First-principles data

1. C6H8P2 in P21/c: r2SCAN+D3(BJ) (remark: doubtful: the cell isn't fully relaxed) m$_e$* 0.48 m₀
2. Y2SnTe4 in Cm, at 0.5 GPa: DFT (r2SCAN) m$_e$* 0.37 m₀
3. In$_2$Sc$_3$GaN$_6$ in Pm, monoclinic: DFT (PBEsol) m$_e$* 0.27 m₀
4. InGaTe2 in P3m1: TASK (remark: doubtful) m$_e$* 0.15 m₀